Computed values

Task: estimate the r²SCAN+rVV10 result for a-Hf0.66Nb0.34O2.17 (remark: a learned potential made the glass; this method failed its lab check; its conductivities tend to be low).
Answer: κAF(300 K) 0.797 W/(m K) and thermal diffusivity α at 300 K 0.333 mm²/s

Q: What does r²SCAN+rVV10 give for a-Hf0.46Al0.29Ta0.25O1.98 (remark: a learned potential made the glass; this method failed its lab check; its conductivities tend to be low)?
A: The κAF(300 K) is 0.796 W/(m K) and the thermal diffusivity α at 300 K is 0.323 mm²/s.

Task: estimate the r²SCAN+rVV10 result for a-In0.64Zn0.22Sn0.14O1.46 (remark: a learned potential made the glass; this method failed its lab check; its conductivities tend to be low).
Answer: κAF(300 K) 0.793 W/(m K) and thermal diffusivity α at 300 K 0.314 mm²/s

Task: estimate the r²SCAN+rVV10 result for a-ZrAlHfOxNy (Zr:Al:Hf = 42:30:28, O:N = 90:10) (remark: a learned potential made the glass; this method failed its lab check; its conductivities tend to be low).
Answer: κAF(300 K) 0.944 W/(m K) and thermal diffusivity α at 300 K 0.374 mm²/s

Task: estimate the r²SCAN+rVV10 result for a-Ga0.12Ge0.25Se0.63 (remark: a learned potential made the glass; this method failed its lab check; its conductivities tend to be low).
Answer: κAF(300 K) 0.184 W/(m K) and thermal diffusivity α at 300 K 0.134 mm²/s

Task: estimate the r²SCAN+rVV10 result for a-Ta0.34Zr0.3Y0.2Sc0.16O1.99 (remark: a learned potential made the glass; this method failed its lab check; its conductivities tend to be low).
Answer: κAF(300 K) 0.859 W/(m K) and thermal diffusivity α at 300 K 0.356 mm²/s

Q: What does r²SCAN+rVV10 give for a-Zr0.5La0.38Si0.12O1.81 (remark: a learned potential made the glass; this method failed its lab check; its conductivities tend to be low)?
A: The κAF(300 K) is 0.797 W/(m K) and the thermal diffusivity α at 300 K is 0.351 mm²/s.

Task: estimate the r²SCAN+rVV10 result for amorphous Si37Te40Se23 (remark: a learned potential made the glass; this method failed its lab check; its conductivities tend to be low).
Answer: κAF(300 K) 0.134 W/(m K) and thermal diffusivity α at 300 K 0.119 mm²/s